First-principles data

HSE06 predicts that missing O atom near the interface of amorphous Al2O3 with amorphous InGaZn4O7 (depth in a-Al2O3 = 0.7 Å, relative to interface 1) (remark: one site in one model; one charge is only metastable; includes a wider rearrangement of the stack; this method missed its lab check) has a thermodynamic transition level ε(+1/0) relative to the valence band maximum of amorphous InGaZn4O7 of 2.48 eV. r2SCAN+rVV10 gives the reaction [CH3O]* + Mo(NtBu)2(NMe2)2 → NMe2* + [CH3O]Mo(NtBu)2(NMe2) (Mo(NtBu)2(NMe2)2 = bis(tert-butylimido)bis(dimethylamido)molybdenum) at a full inhibitor layer of trimethoxy(propyl)silane (bound by Si(nPr)(OMe)3 → SiC5H13O2* + CH3O*; 1.7 per nm²) on bare TiN(100) surface (surface cell area 1.78 nm²) (remark: not checked against measurements; a higher saddle may lie on the way; an unconfirmed saddle) a ΔE‡ relative to the separated reactants of 1.10 eV. r2SCAN predicts that the 24 Ga atoms in amorphous InGaZnO4 cooled from the melt at 270 K/ps (no defects, quench #6) (remark: such values missed their lab check; a learned potential made the glass) has a ⁷¹Ga C_Q magnitude averaged over all sites of 16.5 MHz, a mean absolute ⁷¹Ga quadrupolar coupling constant C_Q over the 18 sites coordinated by 4 O atoms of 17.4 MHz and a mean absolute ⁷¹Ga quadrupolar coupling constant C_Q over the 5 sites coordinated by 5 O atoms of 15.5 MHz. r2SCAN molecular dynamics gives one impact of a neutral 5 eV H atom on bare Cu(111) (incident along the normal, aimed at a point 0.1 Å from the highest Cu atom, on a line that passes 0.10 Å from Cu at the top and 1.36 Å from Cu 2.1 Å below the top, slab at 0 K, at the moment of the greatest force on the projectile) (remark: the total energy wasn't well conserved; one trajectory, not a mean; leaves out the loss to the electrons, which may be larger) a projectile kinetic energy of 0.23 eV. ωB97M-V//ωB97X-D3(BJ) gives the gas-phase dissociation InMe2(OtBu)⁻ → InMe(OtBu) + CH3⁻ (remark: not checked against measurements) an energy of dissociation at 0 K of 3.13 eV. PBE0-D3(BJ)//ωB97X-D3(BJ) predicts that the dissociation of ZrO(OH)2 into Zr(OH)2 and O in the gas phase (remark: not checked against measurements; a ground state's spin is unsure) has a bond dissociation energy (BDE) at 0 K of 7.31 eV. ωB97M-V/SMD//B3LYP-D4 predicts that the aqueous cleavage of the Si-O bond of Si(OH)3-OGa(OH)2(H2O) (a cluster model of a silicate of Ga) by HF2⁻ (3 further explicit waters, etchant at 1 mol/L, associative path) (remark: this method missed its lab check; includes the metal's uptake of water; the metal may hold too few waters; forms with a further bridge, which can be much lower, were left out) has a complexation free energy at 25 °C (reactant complex minus separated reactants) of -8.1 kJ/mol, a free energy of intermediate 1 (adduct) at 25 °C with respect to the separated reactants of 26.6 kJ/mol, a relative Gibbs energy of TS2 (2 H transfers, 25 °C, separated reactants = 0) of 29.3 kJ/mol, a ΔG(separated reactants → adduct Int2) at 25 °C of 2.6 kJ/mol, a free energy at 25 °C of the third activated complex (cleavage of the Si-O bond) with the separated reactants taken as zero of 12.8 kJ/mol and a ΔGPC relative to isolated reactants (T = 25 °C) of -13.6 kJ/mol. r2SCAN+rVV10 predicts that polar orthorhombic (Pca21) HfO2 with Y on 12.5% of the cation sites and compensating vacancies on 3.12% of the O sites ((111) film at +2% biaxial strain, one quasi-random Hf28Y4O62 cell, single domain, axis 1 the long one and 3 along the polarization as counted from fluorite) (remark: not checked against measurements) has an elastic constant C11 of 274 GPa, an elastic constant C22 of 371 GPa, an elastic constant C33 of 377 GPa, an elastic constant C23 of 119 GPa, an elastic constant C13 of 81 GPa and an elastic constant C12 of 112 GPa. r2SCAN+rVV10//rev-vdW-DF2 gives the reaction SiHI3* → SiHI2* + I* on Si-terminated ZrSi2(021) (axes c < a < b) (remark: the same calculation in rev-vdW-DF2 missed its lab check; no saddle, as the path falls straight to the products) a ΔE_max of the proposed path vs. adsorbed reactant of 0.10 eV and a maximum energy along the proposed reaction path, relative to the gas-phase reactant of -0.61 eV. r2SCAN + SOC + Boltzmann transport with a constant mean free path predicts that MgRh6As4 (No. 187) (r2SCAN-relaxed structure) (remark: the same calculation in r2SCAN missed its lab check) has a nH(295 K) from the magnitude of the mean Hall coefficient of 1.96 ×10²² cm⁻³ and a μ_Hall/ℓ (T = 295 K, MFP ℓ in nm) of 1.33 cm²/(V s). transition-state theory on rev-vdW-DF2//r2SCAN+rVV10 gives the reaction Ru(PhEt)(Et-chd) → Ru(PhEt)* + Et-chd (Ru(PhEt)(Et-chd) = (1-ethyl-1,4-cyclohexadiene)(ethylbenzene)ruthenium) at a full inhibitor layer of bis(dimethylamino)dimethylsilane (bound by SiMe2(NMe2)2 + H* → SiC4H12N* + C2H7N; 2.1 per nm²), less one molecule per cell, on amorphous SiO2 with 4.1 OH per nm² (1.45 nm² cell, gas at 10 Pa) (remark: not checked against measurements; from a constrained structure, not a true saddle; one patch of a glass that a learned potential made; the constraint may raise the top; the products lie above the transition state; the reference layer relaxed to a lower form; the slab has a lower form; with estimated vibrations) a log k (base 10, k in s⁻¹) for the surface reaction from the adsorbed state at 250 °C of -18.8. LDA predicts that polar orthorhombic (Pca21) HfO2 with Dy on 6.25% of the cation sites and compensating vacancies on 1.56% of the O sites (stress-free, one quasi-random Hf30Dy2O63 cell, single domain, axis 1 the long one and 3 along the polarization as counted from fluorite) (remark: not checked against measurements) has a piezoelectric charge constant d33 of -2.7 pm/V, a piezoelectric charge constant d31 of -0.8 pm/V, a piezoelectric charge constant d32 of -2.1 pm/V, a piezoelectric charge constant d15 of -1.3 pm/V, a piezoelectric charge constant d24 of 7.6 pm/V and a d33,f (clamped film, along c) of -3.68 pm/V. r2SCAN-D4//rev-vdW-DF2 gives solid Ni(C10H20N3S2)2 (C10H20N3S2 has SMILES CCN(CC)C(=S)N=C([S-])N(CC)CC) (crystal of discrete molecules packed in P-1, 2 f.u. in the primitive cell) (remark: the same calculation in rev-vdW-DF2 missed its lab check on differences between like compounds; melting and decomposition are ignored; this method overstates metal-organics' vapor pressures, on average over tenfold; a very soft mode may overstate the entropy and pressure) a log10 VP (Pa, 25 °C) of -13.2, a log10 VP (Pa, 275 °C) of 2.5, a log10 VP (Pa, 325 °C) of 4.0, a log10 VP (Pa, 375 °C) of 5.3 and a sublimation temperature at 1 Torr vapor pressure of 539 K. RPBE + defect scattering theory predicts that off-center C on Al's site in Al2Ca (Fd-3m) (remark: not checked against measurements) has a specific residual resistivity (dilute limit) of 16.0 μΩ cm per at.%. DLPNO-CCSD(T)/CBS//B3LYP-D4 plus ωB97M-V/SMD solvation gives aqueous-phase Si–C bond cleavage by H2O in Si(OH)3-CH2SiH3 (SiC or SiCO cluster model) (+2 explicit H2O, pure H2O, direct, no adduct) (remark: this method missed its lab check) a complexation free energy at 25 °C (reactant complex minus separated reactants) of 16.6 kJ/mol, a Gibbs energy of the transition state relative to the separated reactants (Si-O forms, Si-C breaks and H transfer, 25 °C) of 202.6 kJ/mol and a ΔGPC relative to isolated reactants (T = 25 °C) of -67.6 kJ/mol. rev-vdW-DF2 gives subsurface interstitial C under the Ru/Si-terminated CsCl-type RuSi(110) surface (1.4 C atoms/nm², lowest-energy site 2.15–4.3 Å below the surface) a frequency ν of the softest of the three localized C modes with the host held fixed of 561 cm-1, a middle of the three vibrational frequencies of C (host atoms fixed) of 565 cm-1 and a C local vibrational mode (LVM) frequency, highest of three, host frozen of 817 cm-1.